Calculations on Sn adatom at a close-packed Cu(100) step with r2SCAN+rVV10 yield a distance to the nearest Cu atom at the step's foot of 2.62 Å, a q_Bader at the step foot of 0.26 e and an absolute value of the Hirshfeld magnetic moment at the step's foot of 0.00 Bohr magnetons.

With RPBE + Boltzmann transport, we obtain for intermetallic LiIr3 (space group Imm2, orthorhombic) (remark: the same calculation in r2SCAN missed its lab check) a phonon-limited electron mean free path at 295 K along the a axis, calculated as ρλ divided by the phonon-limited resistivity of 5.41 nm, an electron mean free path λ along b at 295 K, from the ρλ product and the phonon-limited resistivity of 4.21 nm, an electron mean free path λ along c at 295 K, from the ρλ product and the phonon-limited resistivity of 4.56 nm, a current-weighted electron MFP along a at 295 K of 6.25 nm, a current-weighted electron mean free path along the b axis at 295 K of 4.95 nm and a λ_e along c (current-weighted, T = 295 K) of 5.04 nm.

Calculations on a pair made of a vacancy on the Mg sublattice and a Sc atom occupying a Mg lattice site in magnesium oxide (MgO) (charge 0, spin 1/2, about Cs symmetry, nucleus: O with 5 Mg at 2.14 to 2.22 Å, with the most spin) with r2SCAN on HSE06 geometries (remark: HSE06, which gave the structure, may spread the hole too far) yield an oxygen-17 quadrupole coupling constant (QCC) of -10.9 MHz and a local spin population from Voronoi analysis of 0.597 electrons.

With rev-vdW-DF2//r2SCAN+rVV10, we obtain for ClF3 adsorbed on Si(111), with one CH3 on each top Si atom (coverage 0.87 per nm², reacted: split into FCl (unbound), CH3F (with CH3 from the surface, unbound) and F (on Si), 2 Cl-F bonds opened) (remark: not checked against measurements) a ΔE_ads, reactive, from the gas phase (exothermic < 0) of -4.34 eV.

With rev-vdW-DF2, we obtain for an ordered monolayer of the aminosilane C8H21NSi (O-H* + R-SiMe2(NMe2) → O-SiMe2R* + HNMe2, R = butyl) on hydroxylated monoclinic HfO2(-111), with 2.3 terminal OH and 2.3 bridging OH per nm² (2.29 molecules per nm², 1 per cell) (remark: this kind of calculation missed its lab check) a ML thickness (top atom of uncoated substrate to top atom of film, leaving out H) of 4.4 Å.

With rev-vdW-DF2, we obtain for the reaction N(CH3)2* → CH3NCH2* + H* on Al-terminated Al3Ti(110) precovered with 11.4 C per nm² (1.4 nm² cell) (remark: this method missed its lab check on clean surfaces' barriers; the surface itself rearranges; an adsorbed state may be short-lived; the barrier may be too high, as the path starts above the reactants' lowest state; may include a further rebuilding of the surface) a forward activation barrier from the adsorbed reactant of 1.24 eV.

Calculations on a vanadium atom occupying a Si lattice site in sinoite (Si2N2O) (charge -1, spin 1, about C1 symmetry, nucleus: Si with 1 O at 1.63 Å and 3 N at 1.67 to 1.74 Å, 3.02 Å from the atom with the most spin) with HSE06 hybrid DFT (remark: the isotropic part lacks core polarization) yield a ²⁹Si a_iso of -11.6 MHz and a silicon-29 dipolar hyperfine coupling constant (A∥ − A_iso)/2 of -0.92 MHz.

Calculations on a single Ge adatom on bare CoSi2(111), ending in a Si-Co-Si trilayer with RPBE (remark: the same calculation in r2SCAN+rVV10 missed its lab check on barriers) yield a lowest hopping diffusion barrier of 0.662 eV.